Simulation summary

Formula	Space group	Case	Method	Remark	Result
monoclinic ZrO2	P21/c	C on O's site, on the O site with 3 Zr neighbours at a mean 2.09 Å, net spin 1 μB at charge +5 and 0 μB at charge +4, in a metastable form at charge +5	HISS	it has rearranged away from the named sites; one charge is never the lowest (negative U); one vibration describes it poorly; the host also self-traps holes; such barriers missed their lab check, and real ones can be far lower	classical capture barrier from the configuration-coordinate curves (hole capture at charge +4) 0.07 eV; Marcus capture barrier (hole capture at charge +4) 0.00 eV
3C-SiC	F4̄3m	interstitial Si, N↑ − N↓ equivalent to 1 μB at q = +3 and 2 μB at q = +2	HISS	the spin is unsure; depends on the cell's size; from an extrapolated curve; such barriers missed their lab check, and real ones can be far lower	classical capture barrier from the configuration-coordinate curves (electron capture at charge +3) 0.35 eV
α-Al₂O₃	R3̄c	Y substituting for Al next to the O vacancy, spin-polarized, total moment 0 μB at charge state +2 and 1 μB at charge state +1, not the lowest-energy structure but a metastable one at charge state +1	HSE	such barriers missed their lab check, and real ones can be far lower	classical capture barrier from the configuration-coordinate curves (electron capture at charge +2) 1.73 eV; Marcus capture barrier (electron capture at charge +2) 1.44 eV; classical capture barrier from the configuration-coordinate curves (hole capture at charge +1) 1.02 eV; Marcus capture barrier (hole capture at charge +1) 0.91 eV
GaAs	-	interstitial As, spin-polarized, total moment 0 μB at charge state +1 and 1 μB at charge state 0, not the lowest-energy structure but a metastable one at charge state +1	HISS	such barriers missed their lab check, and real ones can be far lower	classical capture barrier from the configuration-coordinate curves (hole capture at charge 0) 0.07 eV; Marcus capture barrier (hole capture at charge 0) 0.05 eV
baddeleyite-type HfO₂	-	S substituting for O next to a H interstitial, on O bonded to 3 Hf at 2.08 Å on average, magnetization 1 μB per cell at charge +2 and 0 μB per cell at charge +1	r²SCAN	it has rearranged away from the named sites; one charge is never the lowest (negative U); from an extrapolated curve; such barriers missed their lab check, and real ones can be far lower	classical capture barrier from the configuration-coordinate curves (electron capture at charge +2) 1.10 eV
anatase TiO₂	I4₁/amd	Ni substituting for Ti, N↑ − N↓ equivalent to 2 μB at q = +2 and 1 μB at q = +1	DD-r2SCAN	the same atoms are lower as another defect; from an extrapolated curve; such barriers missed their lab check, and real ones can be far lower	classical capture barrier from the configuration-coordinate curves (electron capture at charge +2) 1.01 eV; Marcus capture barrier (electron capture at charge +2) 0.82 eV
HfZrO₄	Pc	N substituting for O, 2Hf+2Zr-coordinated O site (mean 2.19 Å), net spin polarization 1 μB in the +4 charge state and 0 μB in the +3 charge state	HISS	it has rearranged away from the named sites; one charge is never the lowest (negative U); such barriers missed their lab check, and real ones can be far lower	classical capture barrier from the configuration-coordinate curves (electron capture at charge +4) 1.93 eV; Marcus capture barrier (electron capture at charge +4) 1.71 eV
diamond cubic Si	Fd-3m	Ge on Si's site next to interstitial F, net spin 1 μB at charge 0 and 0 μB at charge -1, in a metastable form at charge 0	DD-r2SCAN	one charge is never the lowest (negative U); the pair isn't bound at some charges; such barriers missed their lab check, and real ones can be far lower	classical capture barrier from the configuration-coordinate curves (electron capture at charge 0) 1.49 eV
tetragonal GeO₂	-	Au substituting for Ge, spin-polarized, total moment 0 μB at charge state +1 and 1 μB at charge state 0, not the lowest-energy structure but a metastable one at charge state 0	HSE	the carrier changes its orbital on the way; from an extrapolated curve; such barriers missed their lab check, and real ones can be far lower	classical capture barrier from the configuration-coordinate curves (electron capture at charge +1) 0.09 eV
cubic Y2O3	Ia-3	interstitial O, net spin 0 μB at charge +2 and 1 μB at charge +1	HSE	the carrier changes its orbital on the way; one vibration describes it poorly; the host also self-traps holes; such barriers missed their lab check, and real ones can be far lower	classical capture barrier from the configuration-coordinate curves (hole capture at charge +1) 1.64 eV
GaP	-	Sb substituting for Ga, N↑ − N↓ equivalent to 0 μB at q = 0 and 1 μB at q = -1	HISS	such barriers missed their lab check, and real ones can be far lower	classical capture barrier from the configuration-coordinate curves (electron capture at charge 0) 0.05 eV
AlN	-	Au substituting for Al, N↑ − N↓ equivalent to 1 μB at q = -1 and 0 μB at q = -2	r²SCAN	the carrier changes its orbital on the way; from an extrapolated curve; such barriers missed their lab check, and real ones can be far lower	classical capture barrier from the configuration-coordinate curves (hole capture at charge -2) 0.92 eV